When the (11-20) surface of GaAl2P3 (P3m1) (7.8 Å film) is calculated with AM05 (remark: doubtful: it includes the strain energy of another functional's geometry), the surface energy γ is 0.9 J m⁻².